Calculated properties

We ran LDA on r2SCAN+rVV10 geometries on a free-standing (001) slab of polar orthorhombic (Pca21) HfO2 with 6 cation layers (Ti-doped in the outermost cation plane of the negative polar face, 1 Hf replaced per 1×2 cell of 52 Å², 2 H⁺ per cell added to that face and 2 OH⁻ to the positive face, polar axis c) (remark: the same calculation in r2SCAN+rVV10 missed its lab check) and found that its segregation energy from the film's middle (negative if favorable) is -0.593 eV per Ti.
When a slab model of the tetragonal ZrO2 (101) surface (P42/nmc, free-standing, 6 cation layers) (indexed on a 3.6 × 3.6 × 5.2 Å cell, bare, doped with 1 Ti for Zr per 45 Å² cell, dopants in the second cation layer) is calculated with r2SCAN on r2SCAN+rVV10 geometries (remark: the same calculation in r2SCAN+rVV10 missed its lab check), the segregation energy from the film's middle (negative if favorable) is -0.117 eV per Ti.